- 2H-molybdenum(IV) selenide (P6_3/mmc, hexagonal), Ti_i center, under the most favourable growth conditions for the dopant, Δμ_Ti = -1.76 eV relative to the elemental phase: r2SCAN+rVV10 with HSE06 band edges (remark: a lower state may be missing; not checked against measurements) formation energy with Fermi level at valence band top (charge +3) 1.50 eV, formation energy with Fermi level at valence band top (charge +2) 1.42 eV, formation energy with Fermi level at valence band top (charge +1) 2.36 eV, formation energy with Fermi level in mid gap 2.81 eV
- luzonite Ga3AlAs4, Bi_As center, atomically ordered alloy, growth limit most favourable to defect formation, bismuth and arsenic chemical potentials of 0 and -0.85 eV, respectively, measured from the elements: r2SCAN with HSE06 band edges (remark: the defect may not keep this charge in a larger cell; not checked against measurements) formation energy with Fermi level at valence band top (charge +1) 1.06 eV
- tetragonal HfSiO4 (hafnium(IV) silicate) (I4_1/amd, tetragonal), Sr_Hf center, growth conditions chosen to minimise the dopant's formation energy, chemical potentials of -6.17 eV (Sr) and -9.45 eV (Hf) referenced to the elements: r2SCAN with HSE06 band edges + a polaron self-interaction correction (remark: not checked against measurements) formation energy with Fermi level at valence band top (charge -1) 6.82 eV
- Mg3CdTe4 (P-43m), interstitial F, an ordered alloy, in the growth that favours it most, with chemical potentials relative to the elements of -4.83 eV for F: r2SCAN+rVV10 with HSE06 band edges (remark: a lower state may be missing; not checked against measurements) formation energy with Fermi level at valence band top (charge +1) 1.45 eV, formation energy with Fermi level at valence band top (charge -1) 2.35 eV, formation energy with Fermi level in mid gap 0.98 eV
- cubic indium aluminum arsenide (InAl3As4) (P-43m, cubic), B_As center, atomically ordered alloy, growth limit most favourable to defect formation, boron and arsenic chemical potentials of -0.11 and -0.78 eV, respectively, measured from the elements: r2SCAN with HSE06 band edges (remark: not checked against measurements) formation energy with Fermi level at valence band top (charge +2) 4.18 eV, formation energy with Fermi level at valence band top (charge 0) 3.42 eV, formation energy with Fermi level at valence band top (charge -2) 4.46 eV, formation energy with Fermi level in mid gap 2.31 eV
- rhombohedral Bi2Te3 (R-3m), interstitial Ag, in the growth that favours it most, with chemical potentials relative to the elements of 0 eV for Ag: r2SCAN+rVV10 with HSE06 band edges (remark: a lower state may be missing; not checked against measurements) formation energy with Fermi level at valence band top (charge +1) -0.11 eV, formation energy with Fermi level in mid gap 0.31 eV
- zircon-type ZrSiO4, Ni_i center, under the most favourable growth conditions for the dopant, Δμ_Ni = 0 eV relative to the elemental phase: r2SCAN with HSE06 band edges (remark: a lower state may be missing; the defect may not keep this charge in a larger cell; an unsure finite-size correction; not checked against measurements) formation energy with Fermi level at valence band top (charge +4) -4.36 eV
- rhombohedral diantimony tritelluride, Ir_Sb center, growth conditions chosen to minimise the dopant's formation energy, chemical potentials of -1.13 eV (Ir) and -0.33 eV (Sb) referenced to the elements: r2SCAN+rVV10 with HSE06 band edges (remark: an unsure finite-size correction; not checked against measurements) formation energy with Fermi level at valence band top (charge 0) 1.03 eV, formation energy with Fermi level in mid gap 1.03 eV
- cubic gallium aluminum phosphide (GaAl3P4) (P-43m, cubic), Sc_Al center, atomically ordered alloy, growth limit most favourable to defect formation, scandium and aluminum chemical potentials of -3.39 and -1.49 eV, respectively, measured from the elements: r2SCAN with HSE06 band edges (remark: not checked against measurements) formation energy with Fermi level at valence band top (charge 0) 1.69 eV, formation energy with Fermi level at valence band top (charge -1) 4.31 eV, formation energy with Fermi level in mid gap 1.69 eV
- monoclinic BiSbTe3 (P2/m, monoclinic), Sr_Sb center, atomically ordered alloy, growth limit most favourable to defect formation, strontium and antimony chemical potentials of -4.04 and -0.33 eV, respectively, measured from the elements: r2SCAN+rVV10 with HSE06 band edges (remark: an unsure finite-size correction; not checked against measurements) formation energy with Fermi level at valence band top (charge -1) 0.73 eV, formation energy with Fermi level in mid gap 0.43 eV
- ZrO2 (P42/nmc), Si on Zr's site, with the pure elements as reservoirs: HSE06 (remark: a hybrid suits this metal reservoir poorly; not checked against measurements) formation energy with Fermi level at valence band top (charge -2) 14.20 eV
- HfZrO4 (hafnium zirconate) (P2_1, monoclinic), Au_Hf center, atomically ordered alloy, growth limit most favourable to defect formation, gold and hafnium chemical potentials of 0 and -9.21 eV, respectively, measured from the elements: r2SCAN with HSE06 band edges (remark: not checked against measurements) formation energy with Fermi level at valence band top (charge +1) 2.10 eV, formation energy with Fermi level at valence band top (charge 0) 3.46 eV, formation energy with Fermi level at valence band top (charge -1) 5.11 eV, formation energy with Fermi level at valence band top (charge -2) 8.12 eV, formation energy with Fermi level at valence band top (charge -3) 11.39 eV, formation energy with Fermi level in mid gap 2.25 eV
- cristobalite-like GeSe2 (I-42d), Be on Ge's site, in the growth that favours it most, with chemical potentials relative to the elements of -1.88 eV for Be and -0.9 eV for Ge: r2SCAN+rVV10 with HSE06 band edges (remark: not checked against measurements) formation energy with Fermi level at valence band top (charge 0) 1.50 eV, formation energy with Fermi level at valence band top (charge -2) 3.44 eV, formation energy with Fermi level in mid gap 1.07 eV
- Aurivillius-phase strontium bismuth tantalum oxide (Cmc2_1, orthorhombic), C_Sr center, growth conditions chosen to minimise the dopant's formation energy, chemical potentials of -0.5 eV (C) and -5.01 eV (Sr) referenced to the elements: r2SCAN with HSE06 band edges (remark: not checked against measurements) formation energy with Fermi level at valence band top (charge +2) -2.11 eV, formation energy with Fermi level at valence band top (charge 0) 4.43 eV, formation energy with Fermi level in mid gap 1.66 eV
- Ga7AlAs8 (F-43m), Cd on Al's site, an ordered alloy, in the growth that favours it most, with chemical potentials relative to the elements of -0.23 eV for Cd and -1.15 eV for Al: r2SCAN with HSE06 band edges + a hydrogenic model with r2SCAN's band mass (remark: not checked against measurements) formation energy with Fermi level at valence band top (charge 0) 1.04 eV
- cubic magnesium zinc selenide (MgZn7Se8) (F-43m, cubic), Pb_Mg center, atomically ordered alloy, growth limit most favourable to defect formation, lead and magnesium chemical potentials of 0 and -1.6 eV, respectively, measured from the elements: r2SCAN with HSE06 band edges (remark: not checked against measurements) formation energy with Fermi level at valence band top (charge +2) -0.14 eV, formation energy with Fermi level at valence band top (charge +1) 0.39 eV, formation energy with Fermi level at valence band top (charge 0) 1.55 eV, formation energy with Fermi level in mid gap 1.55 eV